DFT results

CsAgTe (space group P63/mmc)
functional: a fit to the RPA's screening (on r²SCAN's bands)
screening wave vector: 1.12 Å⁻¹

AlCu3S4 (space group P-43m)
functional: r²SCAN+rVV10
crystallographic density Dx: 4.06 g/cm^3
decomposition energy (negative if stable): 3 meV atom⁻¹
cohesion energy: 4.18 eV atom⁻¹
electronic DOS g(EF): 0.71 per eV per atom

ordered K1.5Na0.5MoO4 (space group C2/c)
functional: HSE06
calculated E_gap: 5.97 eV

TaKN2 (space group I-42d)
functional: a calculation of effective masses (r²SCAN on HSE06's structure, without spin-orbit coupling)
electron effective mass in the lightest direction: 0.71 m₀
electron effective mass in the heaviest direction: 1.59 m₀
conduction-band density of states effective mass: 1.52 m₀
energy of the next band above the CBM at the same k-point, relative to the CBM: 0.34 eV
minimum CB to CB+1 separation ΔE_min around the CBM: 0.24 eV
energy separation between the CBM and the opposite-spin conduction band edge: 0.00 eV

AgPO3 (space group P21/c)
functional: HSE06
calculated E_gap: 3.53 eV

ordered Hg0.5Zn0.5Te (space group P-4m2)
functional: r²SCAN+rVV10
V/N: 31.2 Å³/atom

Cu8Li15Si8 (space group F-43m)
functional: r2SCAN
transparency bandwidth above the lowest plasmon energy: 0.50 eV
width of the energy window where the principal components of Re ε differ in sign: 0.00 eV
CIELAB chroma: 87
perceptual lightness L*: 90
a* value: -9
b*: 86

K3F2 (space group P-3m1)
functional: r²SCAN+rVV10, for the best-conducting or the mean polarisation
lowest plasmon energy for the electric field along the most conductive direction or averaged over directions: 2.21 eV

Pt3Li5B (space group P-62m)
functional: r2SCAN
minimum plasma energy over polarizations: 2.48 eV
solar absorptance of a flat surface: 50 %
negative of the ratio of the real to the imaginary part of the permittivity at 633 nm: 0.00
R(633 nm): 46 %
daylight transmittance at a film thickness of 10 nm: 27 %
polarization contrast in reflectance at 633 nm: 3 points

Cu2WTe4 (space group I-42m)
functional: r²SCAN+rVV10
formation enthalpy: -0.06 eV atom⁻¹

SnPbLi2F6 (space group R3m)
functional: r2SCAN
net spin moment: 0.00 μ_B/atom

Cd4KP3 (space group R-3m)
functional: DD-RSH-CAM with spin-orbit coupling
calculated E_gap: 0.64 eV